First-principles data

- γ-Ge3N4 (space group Fd-3m), point defect Si_{Ge} (4-fold site), on 1 of 12 sublattice sites: DFT (PBE) (remark: doubtful: it includes the strain energy of another functional's geometry) substitution energy -1.74 eV